Simulation summary

When a neutral Zn vacancy (site 3 of 3) in Sr4Zn3Ga in Pmm2 (32-atom cell) is calculated with r2SCAN, the electronic density of states near the Fermi level (within about 0.4 eV) is 0.762 states/eV per atom.

When a Zn atom occupying an Al lattice site (site 2 of 3) in ordered In0.2Ga0.2Al0.6N in Cm (1 in 9) is calculated with r2SCAN, the lattice parameter a is 10.66 angstrom, the lattice parameter b is 3.188 angstrom, the lattice constant c is 7.860 angstrom, the mean distance between the dopant and its 4 nearest neighbours is 2.031 angstrom and the relative change in volume per atom is 0.941 %.

When ordered Sr2AsCl0.5Br0.5 in P2/m is calculated with HSE06, the average distance from As to its 6 nearest neighbors is 3.058 angstrom.

We ran PBEsol on a W atom occupying a Bi lattice site in Bi1 Sc4 Se1 Te2 in P2/m (1 in 4) and found that its electronic density of states near the Fermi level (within about 0.4 eV) is 0.584 states/eV per atom.

When a neutral As-on-Sb antisite (next to 4 In) in In2Al2AsSb3 in P-4m2 (32-atom cell, from the pure elements) is calculated with r2SCAN, the energy of formation is -0.3 eV.

When a neutral O vacancy (site 2 of 4) in GdBiO3 in Cm (30-atom cell, from the pure elements) is calculated with PBEsol, the energy of formation is 4.3 eV.

When Cu1 Ge2 Mg2 Ni1 in Ibam is calculated with PBEsol, the B0 is 86 GPa.

When the neutral O interstitial in ordered CuIn1.5Ga0.5 in P-4m2 (24-atom cell, from the pure elements) is calculated with r2SCAN (remark: doubtful), the energy of formation is -1.4 eV.